PBEsol on HSE06 geometries run on C in Fd-3m, Li on C's site, charge +1, spin 1, about C3v symmetry, nucleus: Li with 10 C at 1.73 to 2.43 Å, part of the defect, 1.73 Å from the atom with the most spin (remark: may be spin-contaminated) finished: isotropic hyperfine constant a(⁷Li) = 20.0 MHz, ⁷Li dipolar hyperfine coupling T (A∥ = a_iso + 2T) = -4.76 MHz, quadrupole coupling constant χ(⁷Li) = -0.15 MHz, Voronoi spin population of the atom = 0.182 electrons